DFT results

We ran PBEsol on a (110) slab of ordered Sc0.5Ga0.25Al0.25N (space group P4/mmm) (slab thickness = 6.5 Å) and found that its E_vac − E_CBM is 3.55 eV.